crystal; space group; system; functional; remark; result
hcp Ru(10-10) roughened by a half-monolayer strip of its own atoms between two straight steps; -; cut with its top layer 0.78 Å above the next, steps about 12.8 Å apart, 69 Å² surface cell; PBEsol + Boltzmann transport; the same calculation in r2SCAN missed its lab check; "diffuseness 1 - p of electron scattering (share of drift momentum lost, 0 if specular) 0.564; added resistivity times thickness per surface of a thick film (averaged over current directions) 3.83 μΩ cm nm; added resistivity times thickness per surface of a thick film (current along [1-210], parallel to the steps) 3.66 μΩ cm nm; added resistivity times thickness per surface of a thick film (current along [0001], across the steps) 3.96 μΩ cm nm"
dissociation step *CHCCHCHCCH → *CHCCHCHC + *CH on the (110) facet of W; -; -; harmonic transition-state theory on optB88-vdW//rev-vdW-DF2; the same calculation in rev-vdW-DF2 missed its lab check on barriers; "log10 of the forward rate constant in s⁻¹ (200 °C) 2.4; log10 of the forward rate constant in s⁻¹ (300 °C) 4.3; log10 of the forward rate constant in s⁻¹ (400 °C) 5.7; log10 of the backward rate constant in s⁻¹ (300 °C, per site at unit coverages) 3.3; log10 of the reaction probability per collision from the gas (300 °C) 0.0"
rupture of the Si–N bond of Si(NH2)3-NH2 (a molecular model of silicon nitride) by the OH⁻ anion together with the N(CH3)4⁺ cation in water; -; 3 additional explicit water molecules, 1 M preassociated etchant, associative pathway; LC-ωPBE-D3(BJ)/SMD//B3LYP-D4; this method missed its lab check; "Gibbs energy of the reactant complex relative to the separated reactants (25 °C) 24.3 kJ/mol; Gibbs energy of the first transition state relative to the separated reactants (Si-O forms, 25 °C) 71.3 kJ/mol; Gibbs energy of the first intermediate relative to the separated reactants (adduct, 25 °C) 47.4 kJ/mol; Gibbs energy of the second intermediate relative to the separated reactants (adduct, 25 °C) 17.9 kJ/mol; Gibbs energy of the third transition state relative to the separated reactants (Si-N breaks, 25 °C) 19.5 kJ/mol; Gibbs energy of the product complex relative to the separated reactants (25 °C) -33.7 kJ/mol"
gaseous trimethylantimony (SbMe3); -; "C atom (bonded to 3 H and Sb; one of 3 alike), isolated, in vacuum"; RPBE ΔSCF on r2SCAN+rVV10 geometries; its lab check passed, but lacked some of these elements; "core-level C 1s binding energy (from the vacuum level, calibrated to one measured line) 289.73 eV; core-level C 1s binding-energy shift (relative to C bonded to 4 H in gaseous CH4) -1.11 eV"
CHCHC* → CHC* + CH* on Si-terminated NiSi2(111); -; -; optB88-vdW//rev-vdW-DF2; "the same calculation in rev-vdW-DF2 missed its lab check; a much lower path may exist"; activation barrier from the adsorbed reactant 2.61 eV
Ga-Zn-O in the amorphous phase (Ga:Zn at. ratio 5:1); -; "O atom (bonded to 2 Ga and 2 Zn; 3.67 Å from the defect) at an O vacancy (charge 0; the missing O was bonded to 2 Ga and 2 Zn; nearest metals Ga at 1.5 Å, Ga at 1.7 Å, Zn at 2.5 Å, Zn at 2.6 Å and Ga at 3.3 Å)"; HSE06 on r2SCAN geometries; "such values missed their lab check; a learned potential made the glass"; quadrupole coupling C_Q of ¹⁷O 4.23 MHz
hexafluorobutadiene adsorbed on Si(100)-(2×1), with one Cl on each dimer atom; -; not dissociated, surface concentration 0.85E14 cm-2; r2SCAN+rVV10; -; "deformation energy of the surface 0.00 eV; deformation energy of the adsorbate 0.00 eV; interaction energy of the deformed adsorbate and surface -0.34 eV; nonlocal dispersion term of the adsorption energy -0.24 eV"
Si4O5N2/Si(001); -; Si dangling bond (backed by three Si, a centre of the Pb family) with added H near the interface, depth in Si = 0.9 Å, relative to interface 1; HISS; "one site in one model; a lower structure may be missing; the same calculation in HSE06 missed its lab check"; "binding energy (positive if bound) relative to a free H atom (charge 0 before and after) 3.23 eV; binding energy (positive if bound) relative to a free H atom (Fermi level at the VBM of Si) 3.23 eV; binding energy (positive if bound) relative to a free H atom (Fermi level at mid-gap of Si) 3.23 eV; binding energy (positive if bound) relative to a free H atom (Fermi level at the CBM of Si) 3.23 eV"
InGaZnO4 in the amorphous phase; -; "O atom (bonded to 1 In, 2 Ga and 1 Zn; to 1 In, 1 Ga and 1 Zn without the defect; 2.64 Å from the defect) at interstitial H (charge -1; as H on metal; nearest metals Ga at 1.5 Å, Zn at 2.3 Å, Ga at 2.5 Å, Ga at 2.9 Å and Zn at 3.0 Å)"; LAK on r2SCAN geometries; "such values missed their lab check; a learned potential made the glass; the structure isn't a minimum in HSE06; usually not the lowest form at this charge"; quadrupole coupling C_Q of ¹⁷O -0.88 MHz
Hf-Ni compound HfNi3; P63/mmc; r2SCAN-optimized geometry; r2SCAN+SOC + Boltzmann transport with a constant mean free path; not checked against measurements; "transverse orbital magnetoresistance Δρ/ρ (averaged over three axes, with field times mean free path at 100 T nm) 1.6 %; transverse orbital magnetoresistance Δρ/ρ (averaged over three axes, with field times mean free path at 1000 T nm) 59 %; longitudinal orbital magnetoresistance Δρ/ρ (averaged over three axes, with field times mean free path at 100 T nm) 0.33 %; longitudinal orbital magnetoresistance Δρ/ρ (averaged over three axes, with field times mean free path at 1000 T nm) 6.5 %"
β-Si3N4 (0001) facet functionalized with NH2 at 6.0/nm² and NH at 6.0/nm²; -; "Ga atom (in CH5GaN; bonded to N and C, and to 2 N of the surface) of the adsorbed product of the step N-GaMe2* + NH3 → N-GaMe(NH2)* + CH4 (earlier: GaMe3 binds at N-H and loses Me as CH4), at a coverage of 0.67/nm²"; r2SCAN+rVV10; the product may have lower forms; "bond length Ga-N 1.88 Å; bond length Ga-C 1.99 Å; shortest bond length Ga-N (to the surface) 1.94 Å; longest bond length Ga-N (to the surface) 2.07 Å; height above the adsorbate-free surface's top heavy atom 0.3 Å"
oxygen-deficient Gd-doped rutile TiO2 (2 Ti-site Gd and 1 O vacancy in 8 f.u.); -; lowest in energy of the configurations sampled, zero-stress C2 structure, undistorted rutile axes a ≤ b, monodomain at 0 K with strain held fixed; r2SCAN+rVV10 with PBEsol's Born charges and ε∞; "this method missed its lab check; undoped rutile TiO2 comes out much too soft"; "lowest principal static permittivity 13.9; middle principal static permittivity 46.0; highest principal static permittivity 52.8"